First-principles data

| Crystal | Space group | Case | Theory | Remark | Result |
|---|---|---|---|---|---|
| gas-phase reaction TaCl4(OEt) → TaCl4(OH) + C2H4 | - | - | PBE0-D3(BJ) | - | magnitude of the transition state's imaginary frequency 707 cm-1; C-H distance in the transition state (breaking bond) 1.209 Å; O-C distance in the transition state (breaking bond) 2.315 Å; O-H distance in the transition state (forming bond) 1.763 Å |
| non-crystalline In–Ga–Zn oxide with [In]:[Ga]:[Zn] = 2:1:2 | - | O atom (bonded to 1 In and 3 Zn; 3.31 Å from the defect) at an O vacancy (charge +2; the missing O was bonded to 3 In; nearest metals In at 2.2 Å, In at 2.9 Å, In at 3.0 Å, Zn at 3.1 Å and Ga at 3.6 Å) | r²SCAN | such values missed their lab check; a learned potential made the glass | quadrupole coupling C_Q of ¹⁷O -4.34 MHz; field-gradient asymmetry η 0.23 |
| SOF + O⁺ dissociation channel of isolated SO2F⁺ | - | - | ωB97M-V//ωB97X-D3(BJ) | not checked against measurements | dissociation energy at 0 K 6.74 eV |
| clean Cu(111) surface | - | Cl atom (in Cl2OP; bonded to P, and to Cu of the surface) of reacted POCl3 (split into Cl2OP (on Cu) and Cl (on Cu)), coverage 1.14 per nm² | r2SCAN on r2SCAN+rVV10 geometries | other products may be lower | Bader charge of Cl (ground state) -0.51 e; Bader charge of Cl (with the core hole, counting its charge) 0.02 e; adsorbate's gain of Bader electrons with the core hole (which overstates the charge transfer) 0.60 |
| ZnO:Lu (P63mc, [Lu] = 1.2×10²¹ cm⁻³, 2.78% of Zn sites) | - | periodic array of neutral dopants, at the undoped r2SCAN lattice, no spin-orbit coupling | TASK on r2SCAN geometries | not checked against measurements | number of free electrons per dopant 1 |
| Mo self-diffusion along the coincidence interface of Mo(110) with TiN(001) | - | matched at 12:10 surface cells, rotated by 26.2°, TiN strained by -1.9% and -4.1% | r²SCAN | this method missed its lab check; an idealized interface | formation energy of the Mo vacancy 1.63 eV; formation energy of the Mo self-interstitial 1.37 eV |
| bare W(110) | - | reaction Ru(tmm)(CO)3 → C7H5O3Ru* + H* (by C-H scission; Ru(tmm)(CO)3 = tricarbonyl(trimethylenemethane)ruthenium), 1.13 nm² cell | RPBE//r2SCAN+rVV10 | r2SCAN+rVV10 missed its lab check on barriers | transition-state energy (relative to the separated reactants) -2.44 eV |
| TiN(111), with a full layer of O in the places of the next N, after adsorbing 6.5 Cl per nm² | - | removal of one surface atom as TiCl4(g), 0.93 nm² cell | rev-vdW-DF2//r2SCAN+rVV10 | not checked against measurements; a rebuilt layer, which a real surface needn't reach; an upper bound | removal energy (at the easiest site found, with any ligands taken from the surface) 1.11 eV |
| gas-phase reaction cyclo[C(CH2CH3)CH2CH2CH2CH] → cyclo[C(CH2CH3)CH2CH2CHCH] + H | - | - | ωB97M(2)//PBE0-D3(BJ) | not checked against measurements | reaction enthalpy at 298 K 355.1 kJ/mol |
| reaction NiO(dmap)* → Ni(dmap)* + O* on Ni(111) | - | dmap: 1-dimethylamino-2-propoxide | RPBE//rev-vdW-DF2 | this method puts whole depositions too far uphill | reaction energy (each species adsorbed separately) 0.03 eV |
| Ni3Sn2 | Pnma, no. 62 | r2SCAN structure, axes b < a < c | r2SCAN + spin-orbit coupling | - | mean Fermi velocity 3.89 ×10⁵ m/s |
| α-quartz silica | P3_221, no. 154 | pair made of the H interstitial and Zr substituting for Si (H_i–Zr_Si), charge 0, spin 1/2, about C1 symmetry, nucleus: Zr with 4 O at 1.93 to 2.19 Å, part of the defect and with the most spin | HSE06 | hardly checked against measurements for such a metal; this charge is never the stable one; much of the isotropic part may be the PAW potential's error; the isotropic part is numerically unsure by about 3 MHz; the orbital term is left out, and may be large; the isotropic part lacks core polarization | isotropic ⁹¹Zr hyperfine coupling a -310 MHz |
| alpha-gallium nitride | - | pair made of Mg substituting for Ga and B substituting for Ga (Mg_Ga–B_Ga), charge -1, C1 symmetry, local vibrational mode: the 3rd highest of 8 | r²SCAN | may lie within the host's longitudinal optical band | share of the mode's kinetic energy (on the defect's B) 0.26; share of the mode's kinetic energy (on an N 1.71 Å from the defect's B) 0.12; share of the mode's kinetic energy (on an N 1.69 Å from the defect's B) 0.10; share of the mode's kinetic energy (on a nearby N, the higher in share of 2 such) 0.09; share of the mode's kinetic energy (on an N 1.59 Å from the defect's B) 0.07; share of the mode's kinetic energy (on a nearby N, the lower in share of 2 such) 0.03 |
| a-InZnO (In:Zn = 1:3) | - | Zn atom (bonded to 4 O; 3.13 Å from the defect) at an O vacancy (charge 0; the missing O was bonded to 2 In and 2 Zn; nearest metals In at 1.7 Å, Zn at 2.3 Å, In at 2.5 Å, Zn at 2.6 Å and Zn at 3.1 Å) | HSE06 on r2SCAN geometries | such values missed their lab check; a learned potential made the glass; it may ionize in a larger cell; includes a lasting rearrangement of the glass | quadrupole coupling C_Q of ⁶⁷Zn 23.2 MHz |
| a (001) superlattice of rock-salt SrO and BaO | - | 3 and 1 cation planes in turn, stress-free, space group P4/mmm, pseudocubic axes a ≤ b | r2SCAN+rVV10 | this method missed its lab check | soft-mode frequency along a 166 cm-1; soft-mode frequency along b 166 cm-1; soft-mode frequency along c 99 cm-1; soft-mode share of the ionic permittivity along a 0.82; soft-mode share of the ionic permittivity along b 0.82; soft-mode share of the ionic permittivity along c 0.80 |
| gas-phase dissociative electron attachment e⁻ + SiMeCl2 → SiCl2⁻ + CH3 | - | - | PBE0-D3(BJ)//ωB97X-D3(BJ) | not checked against measurements | thermochemical threshold energy at 0 K 0.87 eV |
| O2_ads → 2 O_ads on Ru(0001) (preadsorbed acac, 1.9 nm⁻²) | - | 1.59 nm² cell, acac: acetylacetonate | harmonic transition-state theory on RPBE//rev-vdW-DF2 | any barrier to entering the layer is left out; no saddle, as the path falls straight to the products | log10 of the reaction probability per collision from the gas (300 °C, if the layer doesn't block it) 0.0 |
| diamond cubic silicon | - | pair made of the H interstitial and the Fe interstitial (H_i–Fe_i), charge +1, spin 1, about Cs symmetry, nucleus: Fe with 9 Si at 2.30 to 2.83 Å, part of the defect and with the most spin | HSE06 | transition-metal guests' couplings missed their lab check; the orbital term is left out, and may be large | principal ⁵⁷Fe hyperfine value (smallest in size) -15.4 MHz; principal ⁵⁷Fe hyperfine value (middle in size) -17.2 MHz; principal ⁵⁷Fe hyperfine value (largest in size) -24.7 MHz; core-polarization part of the isotropic ⁵⁷Fe hyperfine coupling -39.0 MHz |
| reaction COBr(g) → CBr(g) + O(g) | - | - | r2SCAN-D4//ωB97X-D3(BJ) | not checked against measurements | bond dissociation energy at 0 K 7.67 eV |
| Si–O scission in Si(OH)3-OH by NH2O⁻(aq) | - | 3 further explicit waters, etchant at 1 mol/L, associative path | ωB97M-V/C-PCM//B3LYP-D4 | this method missed its lab check | Gibbs energy barrier at 25 °C (largest rise from the reactants or any minimum reached first) 70.1 kJ/mol; log10 of the Eyring rate per bond in s⁻¹ (25 °C, 1 mol/L of etchant) 0.5 |
| F-terminated amorphous Al2O3 (7.2 F nm⁻²) | - | C atom (bonded to 3 H and In, and to Al of the surface) of intact adsorbed InMe3, coverage 0.90 per nm² | HSE06 ΔSCF on r2SCAN+rVV10 geometries | its lab check passed, but had no case like this; one small patch, and a learned potential made the glass; the surface is metastable, as it has a lower form; at best metastable, as a reacted form is lower; a bond of the surface opens | core-level C 1s binding energy (from the vacuum level of the adsorbate-free surface, calibrated to one measured line) 290.50 eV |
| aqueous-phase conversion of [VO2Cl(OH)]⁻ to [VO3Cl]²⁻ with release of H⁺ | - | - | ωB97M-V/SMD//B3LYP-D4 with 12 explicit outer waters plus a DLPNO-CCSD(T) correction found without them | the same calculation in ωB97M-V/SMD missed its lab check; the method's mean absolute error on like measurements is 1.9 log units; a large T1 diagnostic | pKa at 25 °C 8.0 |
| TS1 for cleavage of the Si–N bond of Si(OH)3–NHSiH3 (silicon nitride cluster model) by aqueous H3PO4 | - | 3 further explicit waters, etchant at 1 mol/L, associative path; at this point: Si-O forms | ωB97M-V/SMD//B3LYP-D4 | - | Si-N Wiberg bond order (bond to the leaving group) 0.55; intrinsic atomic orbital charge on the central Si 1.90 e; intrinsic atomic orbital charge on the leaving N -0.94 e; Si-O Wiberg bond order (forming bond) 0.07 |
| the gas-phase reaction Nb(nPr)F4 → NbF4 + nPr | - | - | r2SCAN-D4//PBE0-D3(BJ) | not checked against measurements | bond dissociation enthalpy at 298 K 217.2 kJ/mol |